Crystal	Space group	Functional	net spin moment [μB/atom]
CaScH$_{5}$	C2/c	DFT (r2SCAN)	0.00
BiSnSe$_{2}$F	P4/nmm	r2SCAN+rVV10	0.00